| Crystal | System | Theory | Remark | Result |
|---|---|---|---|---|
| amorphous ternary oxide containing gallium and zinc in a mole ratio of 1 to 2 | Ga atom (bonded to 4 O at 1.84 to 1.89 Å), pristine structure from quench run 4 | LAK on r2SCAN geometries | such values missed their lab check; a learned potential made the glass; the sign means little, as η is near 1 | ⁷¹Ga QCC (C_Q) 12.0 MHz |
| Mo(110) with no preadsorbed species | band of the skeletal bend at C bonded to two C, Mo and N (mixed with the Mo-C stretch of C bonded to two C, Mo and N; the highest in wavenumber of 3 such; one mode per cell) at the reacting site after the step aniline → NHPh* + H* (aniline dissociates at a bond to H), lateral cell size 1.1 nm² | rev-vdW-DF2 | not checked against measurements; the product may have lower forms | infrared intensity per cell for polarization perpendicular to the surface 0.2 km/mol |
| unpassivated monoclinic HfO2(-111) surface | reaction Sn(NMe2)4 → Sn(NMe2)3* + NMe2* (dissociative adsorption), 1.31 nm² slab cell | r2SCAN+rVV10 | - | ZPE correction to the adsorption energy of the unreacted adsorbed state 0.00 eV; zero-point vibrational energy (ZPVE) correction to the reaction energy of the product relative to the separated reactants -0.01 eV |
| amorphous In-Ga-Zn oxide (In:Ga:Zn = 2:1:1) | O atom (bonded to 1 In, 1 Ga and 1 Zn; 3.76 Å from the defect) at an O vacancy holding one H (charge -1; as H on metal; the missing O was bonded to 3 In and 1 Zn; nearest metals In at 1.8 Å, In at 2.1 Å, Zn at 2.2 Å, In at 2.3 Å and Ga at 3.2 Å) | DFT (r2SCAN) | such values missed their lab check; a learned potential made the glass; it may ionize in a larger cell; metals trap two of the electrons, and in HSE06 such forms are almost never as stable as charge +1; the sign means little, as η is near 1 | ¹⁷O QCC (C_Q) 4.80 MHz; η (EFG) 0.93 |